DFT results

Formula & Symmetry & System & Functional & Median phonon MFP for thermal transport [nm] & Median group velocity vg of the heat carriers [km s⁻¹] & Median τph (heat carriers) [ps] \\
\hline
monoclinic Gd2Ti4O11 & C2/c & T = 300 K & r²SCAN & 30 & 3.1 & 10 \\